First-principles data

Ti₂Zr₄N₃ [Cm] was studied in GGA-PBEsol, where its bulk modulus equals 187 GPa.
BaZnOTe [Cmcm] was studied in GGA-PBEsol, where its bulk modulus equals 48 GPa.
Within SevenNet-0 (machine-learned potential), FeGa [Pm3̄m] is found to have a bulk modulus of 113 GPa.
Within GGA-PBEsol, Mg₂CoZn₂Ag [C2/m] is found to have a bulk modulus of 98 GPa.
Al4AsP3 [Amm2] was studied in GFN1-xTB (tight binding), where its bulk modulus equals 70 GPa.
W₂GaC [P6₃/mmc] was studied in PET-OMat-S (machine-learned potential), where its bulk modulus equals 197 GPa.
Co₂SnGe₂ [P3̄m1] was studied in PET-OMat-S (machine-learned potential), where its bulk modulus equals 114 GPa.
Sr₂MgAl [P4mm] was studied in SevenNet-0 (machine-learned potential), where its bulk modulus equals 15 GPa.